{"compound": "antiferrodistortive TiSrO3", "system": "Mo incorporated on the Ti sublattice (Mo_Ti), charge -1, spin 3/2, about C4h symmetry", "method": "r2SCAN on HSE06 geometries", "remark": "some of the distortion may be the host's own", "net spin on all the Mo atoms [electrons]": 1.65, "net spin on all the O atoms [electrons]": 0.34, "net spin on all the Sr atoms [electrons]": 0.04, "net spin on all the Ti atoms [electrons]": 0.96}